WCl₅ + HCl abstraction channel of the gas-phase H + WCl₆ reaction; ωB97X-D3(BJ); entropy of the doublet transition state relative to the separated reactants at 298 K and 1 bar -70.8 J/(mol K); ZPE(TS) − ΣZPE(isolated reactants) for the doublet path 2.5 kJ/mol
the gas-phase dissociative ionization e⁻ + InHF2 → InF2 + H⁺ + 2 e⁻; PBE0-D3(BJ)//ωB97X-D3(BJ) (remark: not checked against measurements); thermochemical reaction threshold ΔE(0 K) 16.41 eV
Co(0001) (clean surface), reaction Mo(NMe2)4 → Mo(NMe2)3* + NMe2* (Mo(NMe2)4 = tetrakis(dimethylamido)molybdenum), lateral cell area 0.84 nm², under 10 Pa of gas; transition-state theory on r2SCAN+rVV10 (remark: this method missed its lab check on sticking probabilities; crowded by its periodic images); log10(A / s⁻¹) for the reaction from the adsorbed state at 250 °C 13.6; log10 of the forward rate constant from the adsorbed state (s⁻¹) at 250 °C 10.0
a-InGaZnO₄, O atom (bonded to 2 In and 1 Ga; 2.89 Å from the defect) at interstitial H (charge +1; as a hydroxyl; nearest metals Zn at 2.3 Å, In at 2.5 Å, In at 2.6 Å, Ga at 2.8 Å and Zn at 3.0 Å); LAK on r2SCAN geometries (remark: such values missed their lab check; a learned potential made the glass); ¹⁷O NMR quadrupolar coupling parameter C_Q 3.37 MHz
single N-for-O substitution in an amorphous oxide with cation composition In:Ga:Zn = 5:1:6, at an O site with original Zn–O bond lengths of 1.91, 1.93, 1.94 and 1.98 Å; HSE06 (relaxed in HSE06) (remark: a learned potential made the glass; not checked against measurements, and a related check on crystals missed; one site in one model); defect correlation energy U_eff 0.35 eV
Cu(hfac) adsorbed on Cu(111), hfac: hexafluoroacetylacetonate; r2SCAN+rVV10//rev-vdW-DF2 (remark: the same calculation in rev-vdW-DF2 missed its lab check); formation energy referenced to solid Cu and gas-phase H₂O, CH₄, HF and H₂ 10.12 eV
gas-phase unimolecular decomposition of the Ni(PF₃)₄ cation to the Ni(PF₃)₃ cation and neutral PF₃; ωB97M-V//ωB97X-D3(BJ) (remark: not checked against measurements; the double hybrid and the other functionals disagree); dissociation energy at 0 K 0.92 eV
Σ29 (520)[001] symmetric tilt grain boundary in bcc Ta; r2SCAN + Landauer transport (remark: this method missed its lab check); ASR (area-specific resistance) 0.760 fΩ m²; electron reflection coefficient R (mean) 57.1 %; G/A (Landauer) 0.7516 ×10¹⁵ S/m²
a 5-layer stack of MoS2 in AbA BcB AbA CaC AbA stacking, sites lettered from the bottom, anions in capitals; r2SCAN+rVV10 (remark: not checked against measurements); interlayer binding energy per interface 22.13 meV Å⁻²
thermal ALD recipe for Rh on Rh(111) (Rh(acac)3 dose, purge, N₂H₄ dose, purge), doses: 10 Pa for 2 s then 100 Pa for 10 s, with 5 s purges, acac: acetylacetonate; a mean-field microkinetic model on rev-vdW-DF2 (worse than guessing on published processes) (remark: this model missed its lab check; the model has no sink for the precursor's carbon, so any that stays limits growth; no sign that the precursor is stable; the precursor may go on decomposing, so the real window may end far lower; the film may be impure); top of the ALD temperature window over a 50 to 400 °C sweep 400 °C
W₂C (P-31m), Niᵢ migration; r2SCAN; q_Bader(Ni) at the transition state -0.51 e; μ(Ni) at the transition state 0.0 μ_B; relaxation volume at the saddle point 12.4 Å^3; minimum Ni-W distance at the transition state 2.16 Å; minimum Ni-C distance at the transition state 2.64 Å
symmetric Σ5 [001] tilt grain boundary on the (310) plane of CsCl-type RuAl containing Ti in place of Al, solute coverage 3.55 atoms/nm²; LAK + Landauer transport (remark: the same calculation in r2SCAN missed its lab check on pure metals' clean boundaries; the solute hardly binds there; the solute's site lies off the boundary plane; may not be converged); excess specific resistance relative to the clean boundary 0.14 fΩ m²; ASR (area-specific resistance) 2.71 fΩ m²; electron reflection coefficient R (mean) 77.9 %; G/A (Landauer) 0.2874 ×10¹⁵ S/m²
a-SiO₂ (4.1 Si-CH₃/nm²), F atom (in C5H2F6O2; bonded to C; one of 6 alike) of reacted hexafluoroacetylacetone (enol) (turned into C6H5F6O2 (with CH3 from the slab, on Si)), surface concentration Γ = 0.69 nm⁻²; HSE06 ΔSCF on r2SCAN+rVV10 geometries (remark: its lab check passed, but had no case like this; one small patch, and a learned potential made the glass; other products may be lower); F 1s core-electron binding energy (CEBE) from the adsorbate-free substrate's vacuum level on a scale anchored to one measured line 693.17 eV
EtOH adsorbed on Ge(100)-(2×1), with one H on each dimer atom, coverage 0.78 per nm², intact; r2SCAN+rVV10; net atoms-in-molecules (Bader) charge on the adsorbate -0.02 e; vacuum level shift ΔE_vac due to adsorption -0.33 eV
Si(100)-(2×1) surface made up of H–Si–Si–NH₂ dimers with all NH₂ groups on one side of the row, band of the bend of SiH bonded to three Si (2 modes per cell) at the reacting site before the step N-H* + SiMe3(NMe2) → N-SiMe3* + HNMe2, cell area 1.2 nm²; r2SCAN+rVV10 (remark: not checked against measurements; this method's intensities are noisy on Si and Ge, and weak ones by twofold or more); IR intensity per cell from the dynamic dipole normal to the surface 0.3 km/mol
AlH₂Br_ads → AlHBr_ads + H_ads on aluminum-terminated Al₃Ti(110); harmonic transition-state theory on r2SCAN+rVV10//rev-vdW-DF2 (remark: the same calculation in rev-vdW-DF2 missed its lab check on barriers); log10(k1/s⁻¹), forward step, T = 200 °C 9.3; log10(k1/s⁻¹), forward step, T = 300 °C 10.0; log10(k1/s⁻¹), forward step, T = 400 °C 10.6; log10 of the site-normalized backward rate constant in s⁻¹ at unit coverages, 300 °C 10.2; log10 of the probability of reaction per surface impingement from the gas at 300 °C 0.0
amorphous HfO2 with 6.7 OH per nm², reaction [C5H9O2]* + Hf(NMe2)4 → NMe2* + [C5H9O2]Hf(NMe2)3* (Hf(NMe2)4 = tetrakis(dimethylamido)hafnium) at a full inhibitor layer of pivalic acid (bound by tBuCOOH + OH* → C5H9O2* + H2O; 3.3 per nm²), 1.19 nm² cell; r2SCAN+rVV10 (remark: not checked against measurements; a higher saddle may lie on the way; an unconfirmed saddle; one patch of a glass that a learned potential made); transition-state energy relative to the separated reactants 1.14 eV; Ea from the adsorbed state 1.77 eV
gas-phase dissociation TaCl4(NHMe) → TaCl4 + NHMe; B2GP-PLYP-D3(BJ)//ωB97X-D3(BJ) (remark: not checked against measurements); bond dissociation energy at 0 K 3.60 eV
surface reaction MoOCl₄(a) → MoOCl₃(a) + Cl(a) on the Si termination of hexagonal MoSi₂(10-11); optB88-vdW//rev-vdW-DF2 (remark: this method puts whole depositions too far uphill); reaction energy relative to isolated adsorbed species, without coadsorbate interactions -0.87 eV
amorphous indium gallium zinc oxide with an atomic ratio of In:Ga:Zn = 1:3:2, Zn atom (bonded to 3 O and 1 H; to 4 O without the defect; 1.67 Å from the defect) at interstitial H (charge -1; as H on metal; nearest metals Zn at 1.7 Å, Zn at 1.7 Å, Ga at 2.8 Å, Ga at 3.0 Å and Ga at 3.4 Å); r2SCAN (remark: such values missed their lab check; a learned potential made the glass; usually not the lowest form at this charge); ⁶⁷Zn quadrupole coupling constant (C_Q) -21.9 MHz; EFG tensor asymmetry 0.75
amorphous Ga-Zn oxide (Ga:Zn = 1:1), Ga atom (neighbours O at 1.77, 1.84 and 1.88 Å; H at 1.65 Å; nearest metal Zn at 2.66 Å; 1.65 Å from the defect) at an O vacancy holding two H (charge 0; as two H on metals; the missing O was bonded to 2 Ga and 2 Zn; nearest metals Ga at 1.9 Å, Zn at 2.3 Å, Zn at 2.7 Å, Zn at 3.0 Å and Ga at 3.0 Å); LAK ΔSCF on r2SCAN geometries (remark: not checked against measurements; a learned potential made the glass); XPS chemical shift ΔEb of the Ga 2p level relative to its mean in the defect-free film -0.50 eV
an O vacancy near the interface of amorphous HfO2 on amorphous Al2O3, 3.1 Å into the amorphous Al2O3 from interface 2, at a site bonded to 3 Al; TASK (remark: one site in one model; a metastable level in HSE06; the defect moves or rebonds away from this site; not converged with the cell's size; a lower structure may be missing; the same calculation in HSE06 missed its lab check); thermodynamic transition level ε(+2/+1) relative to the valence band maximum of amorphous HfO₂ 3.89 eV
wurtzite BeO (P63mc), vanadium (V, which isn't a vacancy) on Be's site; DD-RSH-CAM (remark: less sure for a partly filled d or f shell; a charge may not be stable; the host's gap may be too wide; this method missed its lab check); ε(2-/-) − Ev 10.56 eV; Ec − ε(2-/-) 1.11 eV; ε(3-/2-) − Ev 10.76 eV; Ec − ε(3-/2-) 0.91 eV; ε(4-/3-) − Ev 11.64 eV; Ec − ε(4-/3-) 0.03 eV
c-In₂O₃, substitutional aluminum impurity at the indium site (AlIn), +2 charge state on the S₆ indium site, excluding phonon scattering by free carriers; PBEsol (partly with r2SCAN force constants) + T-matrix and Boltzmann transport (remark: the same calculation in r2SCAN missed its lab check on dopants that give free carriers; the defect's scattering is probably a little low; rough, as an atom is too loosely held to be harmonic); defect concentration giving ΔκL/κL,0 = −10% at 300 K 2.1e+19 per cm³; defect concentration giving ΔκL/κL,0 = −50% at 300 K 3.7e+20 per cm³
metathesis reaction Rh(CH₂CHCH₂)(CO)₂ + Zn(C₂H₅)₂ → Rh(C₂H₅)(CO)₂ + Zn(CH₂CHCH₂)(C₂H₅) in the gas phase; PW6B95-D3(BJ)//ωB97X-D3(BJ) (remark: not checked against measurements); enthalpy of reaction at 298 K 92.5 kJ/mol
t-ZrO₂ (101) slab in vacuum (P42/nmc, 6 cation layers), hkl for a 3.6 × 3.6 × 5.2 Å cell, adsorbate-free, 1 Zr → Sr substitution + 1 O vacancy per 45 Å² cell, Sr in cation layer 2 (surface = 1); PBEsol on r2SCAN+rVV10 geometries (remark: not checked against measurements); dopant solution energy (rocksalt SrO consumed, monoclinic ZrO₂ formed) -0.674 eV per Sr; dopant-induced shift in the vacuum-level step ΔE_vac (dopant side minus far side) -0.78 eV
Sc-doped polar orthorhombic ZrO₂ (Pca2₁) with Sc on 6.25% of cation sites and charge-compensating vacancies on 1.56% of O sites, (111) film, equibiaxial strain -3%, one SQS realization (Zr₃₀Sc₂O₆₃), lowest unconstrained path found for polarization switching in 32 f.u.; r2SCAN (remark: not checked against measurements; the path passes a structure below both polar states); barrier height for polarization switching 6.4 meV per formula unit
the second transition state in the aqueous cleavage of the Si-O bond of Si(OSiH3)F2-OSiH3 (a cluster model of SiO2) by NH2OH (by its O), 3 further explicit waters, etchant at 1 mol/L, associative path; at this point: Si-O forms; B3LYP-D4/C-PCM; r(Si–O_leaving) 1.676 Å; magnitude of the imaginary frequency ν‡ 42 cm⁻¹; length of the forming Si–O bond 2.795 Å; ∠(forming bond, bond to LG) 176 degrees
Y₃Rh₃Ga₈ (Immm), r2SCAN-optimized geometry with lattice parameters a < b < c; r2SCAN+SOC + Boltzmann transport with a constant relaxation time (remark: the same calculation in r2SCAN missed its lab check on Hall coefficients for a constant mean free path; the mean Hall coefficient's sign depends on the scattering that is assumed); ordinary Hall effect (OHE) coefficient in a weak a-axis magnetic field at 295 K (negative for electrons) -6.25 ×10⁻¹⁰ m³/C; ordinary low-field Hall coefficient RH for B ∥ b at 295 K (negative for electrons) -1.53 ×10⁻¹⁰ m³/C; normal Hall coefficient at 295 K in a weak magnetic field parallel to c (negative for n-type conduction) 0.388 ×10⁻¹⁰ m³/C; directionally averaged low-field Hall coefficient R0 at T = 295 K -2.47 ×10⁻¹⁰ m³/C
Na₂Si₂O₅ (amorphous), reaction Si-O + H2O → Si-OH + H-O of one molecule with one Si-O bond, one typical bond, r(Si–O) = 1.63 Å, CN(attacked Si) = 4 O, CN(leaving O) = 2 Si + 1 Na, θ at O = 117°, 122° relative to the bond; r2SCAN on r2SCAN+rVV10 geometries (remark: barely checked against measurements; a learned potential made the glass; other bonds change too; probably about 0.2 eV too low, to judge by coupled cluster on molecules; the search is unsure in glasses with a metal; the highest of 2 saddles; a higher saddle may lie on the way); barrier height ΔE‡ relative to the infinitely separated molecule and glass 1.38 eV
V_In + 3 H near the a-HfO₂/a-In₃GaZn₂O₈ interface, distance from interface 1 into the amorphous In₃GaZn₂O₈: 3.2 Å; r2SCAN (remark: one site in one model; not checked against measurements); −ΔE for the capture of 3 free H atoms, EF at midgap of a-In₃GaZn₂O₈ 13.05 eV; −ΔE for the capture of 3 free H atoms, EF at the CBM of a-In₃GaZn₂O₈ 11.65 eV
B32 LiCd, relaxed using the r2SCAN functional; r2SCAN + Boltzmann transport with a constant mean free path (remark: this method missed its lab check); ordinary low-field Hall coefficient RH at 295 K (negative for electrons) 0.660 ×10⁻¹⁰ m³/C